| compound | space group | system | theory | remark | ⁴⁵Sc isotropic hfc constant [MHz] | ⁴⁵Sc dipolar hyperfine coupling constant T (A∥ = a_iso + 2T) [MHz] |
|---|---|---|---|---|---|---|
| 4H-SiC | - | scandium dopant on a silicon site next to a carbon-on-silicon antisite, 4H polytype, charge 0, spin 1/2, on the hexagonal site of Si and the quasi-cubic site of Si, about Cs symmetry, nucleus: Sc with 4 C at 2.10 to 2.23 Å, part of the defect, 3.0 Å from the atom with the most spin | HSE06 | transition-metal guests' couplings missed their lab check | 2.99 | 1.55 |
| wurtzite AlN | P63mc | Sc on Al's site next to a vacancy of N, charge -2, spin 1/2, about C1 symmetry, nucleus: Sc with 3 N at 2.13 to 2.18 Å, part of the defect and with the most spin | r2SCAN on HSE06 geometries | transition-metal guests' couplings missed their lab check; the orbital term is left out, and may be large | 79.8 | 28.5 |